crystal & case & theory & remark & surface-normal component of the infrared intensity per cell [km/mol] \\
\hline
amorphous SiO₂ surface carrying 4.1 × 10¹⁴ OH/cm² & band of the antisymmetric N-C stretch of CH2 bonded to C and N (mixed with the rock of CH3 bonded to C; rock of CH2 bonded to C and N; one mode per cell) at the reacting site after the step O-H* + SiMe3(NEt2) → O-SiMe2(NEt2)* + CH4, 1.5 nm² cell & r2SCAN+rVV10 & not checked against measurements; one small patch, and a learned potential made the glass; the product may have lower forms & 26 \\